Computed values

## epsilon-In$_2$S$_3$, (0001) slab, t$_{film}$ = 8.7 Å
HSE06@PBE results
calculated smallest valence-to-conduction band gap at the same k-point: 2.752 eV
measured: bulk In2S3 (β, I41/amd): smallest direct gap = 2.03 eV (300 K, optical)

## ordered InSe$_{0.75}$S$_{0.25}$ (space group Cm, #8), free-standing 2D crystal, thickness 1 layer
HSE06@PBE results
calculated smallest valence-to-conduction band gap at the same k-point: 2.453 eV